Simulation summary

When a 2D slab of Mg2MnCl6 (C2/m, #12) (N = 2 layers) is calculated with HSE06, the theoretical E_gap is 4.93 eV.